| Compound | System | Functional | Remark | Result |
|---|---|---|---|---|
| InGaZnO4 in the amorphous phase | Zn atom (neighbours O at 1.91, 1.96 and 2.02 Å; H at 1.76 Å; nearest metal Ga at 2.93 Å; 1.76 Å from the defect) at an O vacancy holding one H (charge +1; as H on metal; the missing O was bonded to 2 In, 1 Ga and 1 Zn; nearest metals In at 2.0 Å, Zn at 2.1 Å, Ga at 2.2 Å, In at 2.8 Å and Zn at 3.2 Å) | r2SCAN meta-GGA | not checked against measurements; a learned potential made the glass; without the cell's charged background, about 0.2 eV higher per unit of positive charge; with the core hole its sign may differ | initial-state chemical shift of the Zn 1s binding energy from its mean in the defect-free film 0.83 eV; Zn 1s binding energy shift without final-state effects, relative to the same atom in the absence of the defect 0.73 eV |
| amorphous oxide with a metal composition of In:Ga:Zn = 2:1:2 | Zn atom (bonded to 4 O; to 5 O without the defect; 3.93 Å from the defect) at an O vacancy (charge 0; the missing O was bonded to 1 In and 2 Ga; nearest metals Ga at 1.6 Å, Ga at 1.6 Å, In at 2.7 Å, Ga at 3.2 Å and Zn at 3.3 Å) | r2SCAN meta-GGA | not checked against measurements; a learned potential made the glass; with the core hole its sign may differ | initial-state chemical shift of the Zn 1s binding energy from its mean in the defect-free film 0.20 eV; Zn 1s binding energy shift without final-state effects, relative to the same atom in the absence of the defect 0.24 eV |
| amorphous In-Ga-Zn oxide (In:Ga:Zn = 1:1:2) | Zn atom (bonded to 5 O; 3.51 Å from the defect) at an O vacancy (charge +2; the missing O was bonded to 2 In and 2 Zn; nearest metals Zn at 2.0 Å, In at 2.4 Å, In at 2.4 Å, Zn at 3.0 Å and Ga at 3.4 Å) | r2SCAN meta-GGA | not checked against measurements; a learned potential made the glass; includes a lasting rearrangement of the glass; without the cell's charged background, about 0.2 eV higher per unit of positive charge; with the core hole its sign may differ | initial-state chemical shift of the Zn 1s binding energy from its mean in the defect-free film 0.01 eV; Zn 1s binding energy shift without final-state effects, relative to the same atom in the absence of the defect 0.27 eV |
| amorphous In-Zn-O with In:Zn = 1:5 | Zn atom (bonded to 4 O; 3.08 Å from the defect) at an O vacancy holding two H (charge 0; as two H on metals; the missing O was bonded to 3 In; nearest metals In at 2.0 Å, In at 2.3 Å, In at 2.8 Å, Zn at 3.5 Å and Zn at 3.6 Å) | r2SCAN meta-GGA | not checked against measurements; a learned potential made the glass; with the core hole its sign may differ | initial-state chemical shift of the Zn 1s binding energy from its mean in the defect-free film 0.22 eV; Zn 1s binding energy shift without final-state effects, relative to the same atom in the absence of the defect 0.18 eV |
| amorphous oxide with a metal composition of In:Ga:Zn = 5:1:6 | Zn atom (bonded to 4 O; 2.52 Å from the defect) at interstitial H (charge +1; as a hydroxyl; nearest metals Zn at 2.2 Å, Zn at 2.5 Å, In at 2.6 Å, In at 2.7 Å and Ga at 2.9 Å) | r2SCAN meta-GGA | not checked against measurements; a learned potential made the glass; without the cell's charged background, about 0.2 eV higher per unit of positive charge; with the core hole its sign may differ | initial-state chemical shift of the Zn 1s binding energy from its mean in the defect-free film -0.12 eV; Zn 1s binding energy shift without final-state effects, relative to the same atom in the absence of the defect 0.16 eV |
| amorphous oxide with a metal composition of In:Ga:Zn = 1:3:6 | Zn atom (neighbours O at 1.90, 1.90, 2.04 and 2.19 Å; nearest metal Ga at 2.82 Å; 2.99 Å from the defect) at interstitial H (charge +1; as a hydroxyl; nearest metals Zn at 2.5 Å, Zn at 2.5 Å, In at 2.7 Å, Ga at 2.9 Å and Zn at 3.0 Å) | r2SCAN meta-GGA | not checked against measurements; a learned potential made the glass; the structure isn't a minimum in HSE06; without the cell's charged background, about 0.2 eV higher per unit of positive charge; with the core hole its sign may differ | initial-state chemical shift of the Zn 1s binding energy from its mean in the defect-free film 0.39 eV; Zn 1s binding energy shift without final-state effects, relative to the same atom in the absence of the defect 0.36 eV |
| amorphous oxide with a metal composition of In:Ga:Zn = 4:2:3 | Zn atom (neighbours O at 1.87, 1.96, 1.99 and 2.13 Å; nearest metal Zn at 3.12 Å), pristine, quenched model 6 | r2SCAN meta-GGA | not checked against measurements; a learned potential made the glass | initial-state chemical shift of the Zn 1s binding energy from its mean in the defect-free film 0.23 eV |
| amorphous oxide with a metal composition of In:Ga:Zn = 1:1:4 | Zn atom (with a share of the trapped electrons; neighbours O at 2.00, 2.01 and 2.03 Å; nearest metal Zn at 2.58 Å; 3.85 Å from the defect) at interstitial H (charge -1; as a hydroxyl; nearest metals Zn at 2.5 Å, In at 2.5 Å, Zn at 2.6 Å, Zn at 2.6 Å and In at 2.7 Å) | r2SCAN meta-GGA | not checked against measurements; a learned potential made the glass; it may ionize in a larger cell; metals trap two of the electrons, and in HSE06 such forms are almost never as stable as charge +1; includes a lasting rearrangement of the glass; without the cell's charged background, about 0.2 eV higher per unit of positive charge; with the core hole its sign may differ | initial-state chemical shift of the Zn 1s binding energy from its mean in the defect-free film 0.73 eV; Zn 1s binding energy shift without final-state effects, relative to the same atom in the absence of the defect 0.56 eV |
| amorphous oxide with a metal composition of In:Ga:Zn = 3:1:2 | Zn atom (bonded to 3 O; to 4 O without the defect; 1.84 Å from the defect) at an O vacancy (charge 0; the missing O was bonded to 1 In, 1 Ga and 2 Zn; nearest metals In at 1.4 Å, Zn at 1.8 Å, Zn at 2.6 Å, Ga at 3.0 Å and Ga at 3.6 Å) | r2SCAN meta-GGA | not checked against measurements; a learned potential made the glass; with the core hole its sign may differ | initial-state chemical shift of the Zn 1s binding energy from its mean in the defect-free film 0.50 eV; Zn 1s binding energy shift without final-state effects, relative to the same atom in the absence of the defect 0.56 eV |
| amorphous oxide with a metal composition of In:Ga:Zn = 2:1:3 | Zn atom (bonded to 4 O; 3.48 Å from the defect) (the higher in shift of 2 such) at an O vacancy (charge 0; the missing O was bonded to 2 In and 1 Zn; nearest metals Zn at 1.7 Å, In at 1.9 Å, In at 2.1 Å, In at 3.3 Å and Zn at 3.5 Å) | r2SCAN meta-GGA | not checked against measurements; a learned potential made the glass; it may ionize in a larger cell; with the core hole its sign may differ | initial-state chemical shift of the Zn 1s binding energy from its mean in the defect-free film 0.31 eV; Zn 1s binding energy shift without final-state effects, relative to the same atom in the absence of the defect 0.05 eV |
| amorphous In-Zn-O with In:Zn = 1:1 | Zn atom (bonded to 4 O; 2.80 Å from the defect) at interstitial H (charge -1; as a hydroxyl; nearest metals Zn at 2.5 Å, In at 2.6 Å, In at 2.7 Å, Zn at 2.8 Å and In at 2.8 Å) | r2SCAN meta-GGA | not checked against measurements; a learned potential made the glass; it may ionize in a larger cell; metals trap two of the electrons, and in HSE06 such forms are almost never as stable as charge +1; includes a lasting rearrangement of the glass; without the cell's charged background, about 0.2 eV higher per unit of positive charge; with the core hole its sign may differ | initial-state chemical shift of the Zn 1s binding energy from its mean in the defect-free film 0.00 eV; Zn 1s binding energy shift without final-state effects, relative to the same atom in the absence of the defect -0.07 eV |
| amorphous oxide with a metal composition of In:Ga:Zn = 1:3:2 | Zn atom (bonded to 5 O; 2.40 Å from the defect) at interstitial H (charge +1; as a hydroxyl; nearest metals Zn at 2.4 Å, In at 2.5 Å, In at 2.8 Å, Ga at 2.9 Å and Zn at 2.9 Å) | r2SCAN meta-GGA | not checked against measurements; a learned potential made the glass; without the cell's charged background, about 0.2 eV higher per unit of positive charge; with the core hole its sign may differ | initial-state chemical shift of the Zn 1s binding energy from its mean in the defect-free film -0.08 eV; Zn 1s binding energy shift without final-state effects, relative to the same atom in the absence of the defect 0.32 eV |